DFT results

According to r²SCAN+rVV10, Ta3Mo3S2 (Amm2) has a volume of 17 Å³/atom. At the r²SCAN+rVV10 level, Cs3Hf12N16 (P-6) shows a volume of 15 Å³/atom. At the r²SCAN+rVV10 level, NaHg2AlO4 (P-421c) shows a volume of 14 Å³/atom. According to r2SCAN, EuUO4 (Cmmm) has a volume of 16 Å³/atom. According to r²SCAN+rVV10, Cu3Ga4Se8 (I-4m2) has a volume of 22 Å³/atom. According to r²SCAN+rVV10, BeSnN2 (P3m1) has a volume of 10 Å³/atom. According to r2SCAN, MnFeNi4Rh2 (P4mm) has a volume of 12 Å³/atom. According to r2SCAN, Fe7Al3B8 (P6/mmm) has a volume of 9 Å³/atom.